1. VBO4 (space group P-1, triclinic): r2SCAN meta-GGA electron mass (at 9° from a) 5.9 m_e, electron mass (at 6° from b) 18 m_e